First-principles data

| Formula | System | Theory | Remark | Quartet-state electronic energy with respect to the doublet state [eV] |
|---|---|---|---|---|
| gaseous OsCl4⁺ | doublet, cation of: osmium tetrachloride | B2GP-PLYP-D3(BJ)//ωB97X-D3(BJ) | - | 0.24 |
| gaseous Co(allyl)(CO)⁺ | doublet, cation of: (allyl)(carbonyl)cobalt | PBE0-D3(BJ)//ωB97X-D3(BJ) | - | 0.29 |
| gaseous OsOF2⁻ | doublet, anion of: difluorooxoosmium | PBE0-D3(BJ)//ωB97X-D3(BJ) | - | 0.29 |
| gaseous RhF2(OH)⁺ | doublet, cation of: difluoro(hydroxo)rhodium | PBE0-D3(BJ)//ωB97X-D3(BJ) | a ground state's spin is unsure | 0.05 |
| gaseous IrI(CO)⁺ | doublet, cation of: carbonyliodoiridium | B2GP-PLYP-D3(BJ)//ωB97X-D3(BJ) | - | 0.71 |
| gaseous Ta(NtBu)H⁻ | doublet, anion of: (tert-butylimido)hydridotantalum | B2GP-PLYP-D3(BJ)//ωB97X-D3(BJ) | spin-contaminated | 0.34 |
| gaseous Ir(NMe2)⁺ | doublet, cation of: (dimethylamido)iridium | B2GP-PLYP-D3(BJ)//ωB97X-D3(BJ) | a ground state's spin is unsure | 0.35 |
| gaseous Fe(C4H6)(CO)2⁺ | doublet, cation of: (butadiene)dicarbonyliron | r2SCAN-D4//ωB97X-D3(BJ) | a ground state's spin is unsure | 0.60 |
| gaseous IrCl2Br⁻ | doublet, anion of: bromodichloroiridium | PBE0-D3(BJ)//ωB97X-D3(BJ) | a ground state's spin is unsure | 0.11 |
| gaseous TiF(NH2)⁻ | doublet, anion of: amidofluorotitanium | ωB97M-V//ωB97X-D3(BJ) | - | 0.44 |
| gaseous Ru(Me-amd)2⁺ | doublet, cation of: bis(N,N'-dimethylacetamidinato)ruthenium | ωB97M-V//ωB97X-D3(BJ) | a ground state's spin is unsure | 0.00 |
| gaseous Mo(O)HCl⁻ | doublet, anion of: chlorohydridooxomolybdenum | PBE0-D3(BJ)//ωB97X-D3(BJ) | - | 0.05 |
| gaseous CoCp(CO)(N2)⁺ | doublet, cation of: carbonyl(cyclopentadienyl)(dinitrogen)cobalt | PBE0-D3(BJ)//ωB97X-D3(BJ) | - | 0.52 |
| gaseous IrBr4 | name: iridium tetrabromide | r2SCAN-D4//ωB97X-D3(BJ) | a ground state's spin is unsure | -0.08 |
| gaseous Co(MeCp)2 | name: bis(methylcyclopentadienyl)cobalt | ωB97M-V//ωB97X-D3(BJ) | - | 0.20 |
| gaseous MnCl(CO)3⁻ | doublet, anion of: tricarbonylchloromanganese | r2SCAN-D4//ωB97X-D3(BJ) | - | 0.65 |
| gaseous Ru(NH2)2⁺ | doublet, cation of: diamidoruthenium | B2GP-PLYP-D3(BJ)//ωB97X-D3(BJ) | - | 0.25 |
| gaseous FeCl(CO)3 | name: tricarbonylchloroiron | PBE0-D3(BJ)//ωB97X-D3(BJ) | a ground state's spin is unsure | 0.00 |
| gaseous Ir(NMe2)⁻ | doublet, anion of: (dimethylamido)iridium | B2GP-PLYP-D3(BJ)//ωB97X-D3(BJ) | spin-contaminated | 0.19 |
| gaseous NiCl(NH2)⁺ | doublet, cation of: amidochloronickel | B2GP-PLYP-D3(BJ)//ωB97X-D3(BJ) | a ground state's spin is unsure | 0.01 |
| gaseous ZrMe2⁻ | doublet, anion of: dimethylzirconium | B2GP-PLYP-D3(BJ)//ωB97X-D3(BJ) | spin-contaminated | 0.46 |